DFT results

PBEsol+DMFT run on GaFe₂Ti [Fm3̄m, #225], -0.75% biaxial strain in the (001) plane finished: maximum long-time d-shell magnetic moment in the paramagnetic phase = 0.751 Bohr magnetons, maximum short-time (τ = 0) d-shell moment = 1.899 Bohr magnetons, ratio of the quasiparticle effective mass to the band mass = 1.911
PBEsol+DMFT run on CaMn2O3 [Cmmm], on the lattice of CaCu2O3 finished: maximum long-time d-shell magnetic moment in the paramagnetic phase = 4.665 Bohr magnetons, maximum short-time (τ = 0) d-shell moment = 4.701 Bohr magnetons